According to DFT (r2SCAN), near-interface Si dangling bond (back bonds: 2 Si, 1 O) in SiO2 on Si(001) (1.2 Å into the Si from interface 1, total charge +1, reaction: Si-H → bare Si + H in a nearby bond) (remark: one path at one site in one model; the same calculation in HSE06 missed its lab check) has a backward barrier of 0.44 eV.
According to r2SCAN+rVV10, the etch step CCl4(g) → CCl3 (near the surface, with no covalent bond to it) + Cl (on 1 Al), where the CCl3 is held as a cation (CCl4 breaking its C-Cl bond) on bare α-Al2O3(0001) (1.37 nm² cell) (remark: not checked against measurements; the product is barely a minimum) has a barrier height for the reverse reaction of 0.01 eV.
At the hybrid DFT (HSE06) level, oxygen vacancy (V_O) close to the interface between amorphous HfO2 and amorphous Al2O3 (0.9 Å into the amorphous Al2O3 from interface 1, total charge +1, reaction: H in the O vacancy → the vacancy + H on a nearby anion) (remark: one path at one site in one model; the products have a lower arrangement; not checked against measurements) shows a backward barrier of 0.16 eV and a total-energy change from initial to final state of 2.88 eV.
At the DFT (r2SCAN) level, Si dangling bond with two Si and one O back bonds near the interface of Si(001) with a HfO2/SiO2 stack (0.5 Å into the Si from interface 4, the lower (001) face of Si against SiO2, total charge 0, reaction: Si-H + NH3 → Si-NH2 + H2) (remark: one path at one site in one model; the products have a lower arrangement; not checked against measurements) shows a backward barrier of 1.07 eV and a total-energy change from initial to final state of 1.63 eV.
According to r2SCAN+rVV10, the etch step (*Si)2(*SiH)SiF + HF(g) + HF(g) → (*Si)2SiF2 + *SiH2 + HF(g) (HF breaking the Si-Si dimer bond, with a second HF as the proton's relay) on Si(100)-(2×1), with one H on each dimer atom (1.18 nm² cell) (remark: this method missed its lab check on barriers; other bonds change too) has a reverse barrier from the adsorbed products of 0.57 eV.
According to r2SCAN+rVV10, the reaction SiH2Cl* + H* → SiH2* + HCl(g) (elimination from an adsorbed fragment; the group's Cl leaves with the other site's H) at two bonded surface atoms (Ge-SiH2Cl and Ge-H) on hydrogen-passivated germanium (110) surface outside the reaction site (slab model with a 1.36 nm² lateral cell) (remark: not checked against measurements; other bonds change too) has a reverse barrier from the adsorbed products of 0.07 eV and an overall energy barrier including desorption (largest rise from any state to a later one) of 2.50 eV.
At the rev-vdW-DF2//r2SCAN+rVV10 level, the etch step (*Si)SiH3 + *Ge-H → *Si + *Ge + SiH4(g) (SiH4 leaving, with a neighbour's H; once the site has reacted with 2 H2) on H-terminated Si0.5Ge0.5(100)-(2×1) with one H per dimer atom (site: Si, initial bonds (Å): H 1.48, H 1.48, H 1.49, Si 2.35, bond broken: 2.35 Å, cell area: 1.22 nm²) (remark: r2SCAN+rVV10 missed its lab check on barriers; may include the relief of strain in an etched pit; one random arrangement of the alloy) shows a reverse barrier from the adsorbed products of 0.59 eV.
At the hybrid DFT (HSE06) level, a regular In–O bond near the a-SiO2/a-InGaZnO4 interface (model 2) (0.2 Å into the amorphous SiO2 from interface 2, total charge 0, reaction: In-O + H2O → In-OH + H-O) (remark: one path at one site in one model; the bonds that change differ from those named; not checked against measurements) shows a backward barrier of 0.50 eV.
According to HISS, oxygen vacancy (V_O) close to the interface between amorphous HfO2 and amorphous InGa3Zn2O8 (0.2 Å into the amorphous HfO2 from interface 1, total charge +2, reaction: H in the O vacancy + H on a nearby anion → the vacancy + H2) (remark: one path at one site in one model; an end point may not be fully relaxed; the products have a lower arrangement; not checked against measurements) has a backward barrier of 0.51 eV.
According to HSE06-D3(BJ)//r2SCAN+rVV10, the reaction GeH4(g) + H* → GeH3* + H2(g) (exchange with a surface group; the molecule's Ge atom gives one of its own H atoms to the leaving group, and takes the surface's) at a surface Si atom on hydrogen-passivated silicon (001) 2×1 surface with one buried P atom just under the reaction site (slab model with a 2.36 nm² lateral cell) (remark: not checked against measurements; its electronic state is in doubt; other bonds change too; the product isn't quite the equation's; the saddle covers only part of the step) has a reverse barrier from the adsorbed products of 0.96 eV.
According to DFT (r2SCAN), an O vacancy near the interface of Al2O3 on As-terminated In0.5Ga0.5As(001) (5.2 Å into the amorphous Al2O3 from interface 1, the upper As-terminated (001) face of In0.5Ga0.5As against Al2O3, total charge +1, reaction: H in the O vacancy → the vacancy + H on a nearby anion) (remark: one path at one site in one model; the products have a lower arrangement; not checked against measurements) has a backward barrier of 0.14 eV and a total-energy change from initial to final state of 3.07 eV.
At the DFT (r2SCAN) level, a regular silicon-silicon bond near the interface of SiO2 on Si0.75Ge0.25(001) biaxially strained to match silicon (1.6 Å into the Si0.75Ge0.25 from interface 1, total charge +1, reaction: Si-H-Si → Si-Si + H on a nearby anion) (remark: one path at one site in one model; the products have a lower arrangement; not checked against measurements) shows a backward barrier of 0.71 eV and a total-energy change from initial to final state of 0.71 eV.